DFT results

alpha-calcium dihydride (0 1 0) surface, 3.5 Å thick by PBE (remark: doubtful: it includes the strain energy of another functional's geometry) => surface formation energy 0.6 J/m²
In$_3$Se$_2$S in Cm, monoclinic, two-dimensional crystal, 2L by PBE+D3(BJ) => electron band mass 0.17 mₑ
sanmartinite (zinc tungsten oxide), (0 0 1) slab, 7.5 Å thick by PBE => surface formation energy 0.9 J/m²
pyrite-type CdS2 in Pa-3, (001) surface, 9.4 Å film by PBEsol => surface formation energy 0.3 J/m²
3R-MoS2 in R3m, sheet, 4 layers by PBE (remark: doubtful) => CBM depth below vacuum 4.2 eV [observed: MoS2 (P63/mmc): electron affinity 4 eV]
1T-titanium(IV) selenide in P$\bar{3}$m1, trigonal by PBE+D3(BJ) => formation enthalpy -1.1 eV/atom
Be$_2$PI in R3m, rhombohedral by PBE+D3(BJ) => a-axis length 3.699 angstrom, cell length c 19.91 angstrom, density ρ 3.716 g/cm^3, average nearest-neighbor distance 2.174 angstrom, mean interlayer spacing ⟨d⟩ 6.635 angstrom
GaSe, As substituting for Se in a sheet, 1 in 18 by PBEsol => CBM depth below vacuum 5.4 eV
LiZr (1 0 0) surface in P4/nmm, tetragonal, 6.0 Å thick by r²SCAN => calculated band gap 0.0 eV
In$_3$TlCs$_4$I$_8$ in P$\bar{3}$m1, trigonal by PBEsol (remark: doubtful: it includes the strain energy of another functional's geometry) => formation enthalpy -1.1 eV/atom
Nb4CN4 in I4/m by PET-OMat-S (machine-learned potential) => second-order elastic constant C$_{44}$ 105.6 GPa, highest phonon frequency at q = 0 for the cell used in the calculation 722.5 cm⁻¹, mixing enthalpy with respect to I4/m Nb$_4$N$_5$ and I4/m Nb$_4$C$_5$ 6.259 meV/atom, ν$_{VRH}$ 0.288, longitudinal sound velocity v$_l$ (polycrystalline) 7.309 km/s, aggregate shear-wave velocity V$_S$ 3.987 km/s
TiMoSSe3 in P3m1, neutral Ti vacancy (next to 6 Se), 36-atom cell by PBE+D3(BJ) => mean outward relaxation of the nearest neighbours around the defect -0.152 angstrom, maximum host-atom displacement 0.203 angstrom
C49 TiSi2 in Cmcm, (001) surface, 7.2 Å film by PBEsol (remark: doubtful: it includes the strain energy of another functional's geometry) => surface formation energy 1.9 J/m²
Si$_2$CGe in Pmn2$_1$, orthorhombic, B incorporated on the C sublattice (B$_{C}$), x_B = 12.5% by r2SCAN+D3(BJ) => near-Fermi-level density of states (DOS, window half-width ≈ 0.4 eV) 0.079 states/eV per atom
TiWO$_4$ (1 0 0) surface in Pmma, orthorhombic, 3.9 Å thick by PBEsol => near-Fermi-level density of states (DOS, window half-width ≈ 0.2 eV) 0.195 states/eV per atom
NbZrPb$_2$O$_6$ in Fm$\bar{3}$m, cubic by MACE-MPA-0 (machine-learned potential) => Debye temperature from elastic constants 325.1 K